DFT (r2SCAN) run on Zn6Cu3La2 (space group P-62m) finished: Drude plasma frequency = 3.77 eV, r.m.s. Fermi speed = 4.27 ×10⁵ m/s, product of resistivity and mean free path = 16.2 ×10⁻¹⁶ Ω m², smallest principal plasma frequency = 3.33 eV, largest principal plasma frequency = 4.52 eV, resistivity–mean free path product along the best axis = 11.1 ×10⁻¹⁶ Ω m²
r2SCAN+rVV10 run on CdMgTe2 (space group R3m) finished: rigidity modulus = 13.3 GPa, elastic modulus = 35.9 GPa, Poisson's ratio σ = 0.35, density ρ = 4.79 g/cm3, bulk modulus of elasticity = 40.5 GPa, universal anisotropy factor AU = 0.98
DFT (r2SCAN) run on Ga3Ag3Sr (space group R-3m) finished: Vzz(Sr) = -1.72 ×10²¹ V/m², EFG asymmetry parameter η at the Sr site = 0.00, magnitude of the Sr quadrupole coupling constant = 12.7 MHz, highest NQR transition frequency for Sr = 2.12 MHz, Vzz(Ag) = 5.03 ×10²¹ V/m², EFG asymmetry parameter η at the Ag site = 0.60
DFT (r2SCAN) run on Ga4AuPd3 (space group R3) (remark: metallic, and in good metals electrons carry most of the heat) finished: K/μ = 2.51, P-wave velocity VP = 4.42 km/s, sound velocity vT (shear mode) = 2.25 km/s, vm = 2.53 km/s, characteristic Debye temperature Θ = 303 K, minimum lattice thermal conductivity = 0.81 W/m·K
r2SCAN with spin–orbit coupling run on Y3TaO7 (space group P1) finished: hole-band spin splitting = 8 meV, valence-band spin-splitting coefficient α = 0.09 eV Å, conduction band spin-splitting energy = 120 meV
DFT (r2SCAN) run on Ag6Pt (space group R-3m) finished: mean Pt Bader volume = 19.9 Å^3, mean Ag Bader volume = 16.5 Å^3
r2SCAN+rVV10 run on CaTlCsCl6 (space group P312) finished: m*_DOS (electrons) = 1.3 m_e, 300 K effective density of conduction-band states NC = 3.8e+19 cm^-3, E_CB2 − E_CB1 = 3.84 eV, effective mass of a hole (m*h) = 11 m_e, density-of-states mass md* for holes = 17 m_e, valence band effective density of states Nv at 300 K = 1.8e+21 cm^-3
DFT (r2SCAN) run on SnZn2Rh5B2 (space group P4/mbm) finished: mean atomic volume = 13 Å^3/atom
r2SCAN+rVV10 run on PbAl2Se2S2 (space group Cccm) finished: energy above the hull (EAH) = 17 meV atom⁻¹, cohesive energy Ec = 4.18 eV atom⁻¹, density ρ = 4.67 g/cm3, DFT+SOC formation energy = -0.980 eV atom⁻¹
r2SCAN+rVV10 run on KCuHfTeSe2 (space group P21/m) finished: E_f = -1.2 eV atom⁻¹
DFT (r2SCAN) run on AlCuLa3 (space group C2/m) finished: mean La Bader volume = 27.9 Å^3, mean Cu Bader volume = 26.2 Å^3, mean Al Bader volume = 30.9 Å^3
DFT (r2SCAN) run on Sr2Ir2Si (space group C2/c) finished: unscreened intraband plasma energy = 2.32 eV, smallest eigenvalue of the unscreened plasma frequency tensor = 1.45 eV, energy of the lowest plasmon mode = 12.60 eV, total solar absorptance of an opaque surface = 53 %, visible transmittance T_vis at a film thickness of 10 nm = 32 %, width of the hyperbolic region = 0.00 eV